Q: What does HSE06 hybrid DFT give for a (100) slab of monoclinic GeSi (C2, No. 5) (film thickness: 3.5 Å, termination: H)?
A: The CBM depth below vacuum is 2.23 eV.